DFT results

Task: estimate the HSE06 result for H at an interstitial site near the interface between (001)-oriented silicon and its SiO₂ overlayer in model 2 (1.2 Å into the Si from interface 1, bonded to 2 Si at charge +1, bonded to 1 O at charge -1) (remark: one site in one model; the H stays a proton, with its electrons on the stack's own atoms; this method missed its lab check).
Answer: trap energy E_T − E_V for the 0/-1 transition, referenced to the Si valence band 0.83 eV, CTL (0/-1) depth below the Si CBM 0.30 eV, (0/-1) charge transition level above the a-SiO₂ VBM 4.59 eV and E_c − E(0/-1), amorphous SiO₂ 2.88 eV